Simulation summary

When a V_Ir[0] center (4-fold site) in tetragonal CaIr2Sn2 in #129 (30-atom host supercell) is calculated with r²SCAN, the avg. 1NN radial relaxation around the defect (+ outward, − inward) is -0.207 Å and the maximum displacement of a host atom from its unrelaxed position is 0.213 Å. When a V_O[0] center in monoclinic Cs2UO2Cl4 in #12 (36-atom host supercell) is calculated with PBEsol, the avg. 1NN radial relaxation around the defect (+ outward, − inward) is 0.355 Å and the maximum displacement of a host atom from its unrelaxed position is 0.362 Å. We ran r²SCAN on a V_C[0] center (site 4 of 4) in rhombohedral Zr6NbC7 in #166 (42-atom host supercell) and found that its avg. 1NN radial relaxation around the defect (+ outward, − inward) is 0.105 Å and its maximum displacement of a host atom from its unrelaxed position is 0.105 Å. We ran r²SCAN on a V_Sc[0] center (next to 2 Ag and 6 Al) in orthorhombic Sc4AgAl3 in #47 (32-atom host supercell) and found that its avg. 1NN radial relaxation around the defect (+ outward, − inward) is -0.368 Å and its maximum displacement of a host atom from its unrelaxed position is 0.419 Å. We ran r²SCAN on a V_P[0] center in rhombohedral InB4N4P in #160 (40-atom host supercell) and found that its avg. 1NN radial relaxation around the defect (+ outward, − inward) is 0.061 Å and its maximum displacement of a host atom from its unrelaxed position is 0.202 Å. When a neutral Ge vacancy (site 5 of 5) in Sn4Ge5Si7 in P3m1 (48-atom cell) is calculated with r²SCAN, the avg. 1NN radial relaxation around the defect (+ outward, − inward) is -0.408 Å and the maximum displacement of a host atom from its unrelaxed position is 0.473 Å. When a V_Sb[0] center in monoclinic La4SnSbSe2 in #10 (32-atom host supercell) is calculated with r²SCAN, the avg. 1NN radial relaxation around the defect (+ outward, − inward) is 0.014 Å and the maximum displacement of a host atom from its unrelaxed position is 0.044 Å. We ran PBEsol on a V_Sn[0] center in monoclinic ordered Sn0.2Ge0.2Si0.6 in #12 (30-atom host supercell) and found that its avg. 1NN radial relaxation around the defect (+ outward, − inward) is -0.745 Å and its maximum displacement of a host atom from its unrelaxed position is 2.294 Å. We ran r²SCAN on a Ta_W[0] center (site 1 of 2) in trigonal TaNb3W2C3 in #156 (36-atom host supercell) and found that its avg. 1NN radial relaxation around the defect (+ outward, − inward) is 0.016 Å and its maximum displacement of a host atom from its unrelaxed position is 0.024 Å. When a V_Pd[0] center in rhombohedral PdTe in #160 (30-atom host supercell) is calculated with r²SCAN, the avg. 1NN radial relaxation around the defect (+ outward, − inward) is -0.007 Å and the maximum displacement of a host atom from its unrelaxed position is 0.108 Å. We ran r²SCAN on a neutral Mo-on-Cu antisite (next to 4 Cu, 4 Mo and 4 Pt) in Mo3Pt2Cu3 in P-4m2 (32-atom cell) and found that its avg. 1NN radial relaxation around the defect (+ outward, − inward) is 0.018 Å and its maximum displacement of a host atom from its unrelaxed position is 0.059 Å. We ran r²SCAN on a V_Sr[0] center (4-fold site) in orthorhombic Sr5Ag2In in #69 (32-atom host supercell) and found that its avg. 1NN radial relaxation around the defect (+ outward, − inward) is 0.167 Å and its maximum displacement of a host atom from its unrelaxed position is 0.230 Å. We ran r²SCAN on a V_Au[0] center (site 1 of 3) in tetragonal La2Au4Al3Si in #115 (30-atom host supercell) and found that its avg. 1NN radial relaxation around the defect (+ outward, − inward) is -0.021 Å and its maximum displacement of a host atom from its unrelaxed position is 0.131 Å. We ran r²SCAN on a neutral Br vacancy in K4H2ClBr in P2/m (32-atom cell) and found that its avg. 1NN radial relaxation around the defect (+ outward, − inward) is -0.066 Å and its maximum displacement of a host atom from its unrelaxed position is 0.081 Å. We ran r²SCAN on a neutral N vacancy (site 3 of 6) in Ga5Al3N6As2 in P3m1 (48-atom cell) and found that its avg. 1NN radial relaxation around the defect (+ outward, − inward) is -0.242 Å and its maximum displacement of a host atom from its unrelaxed position is 1.156 Å. When a V_S[0] center in rhombohedral LiLuS2 in #166 (28-atom host supercell) is calculated with r²SCAN, the avg. 1NN radial relaxation around the defect (+ outward, − inward) is 0.025 Å and the maximum displacement of a host atom from its unrelaxed position is 0.092 Å.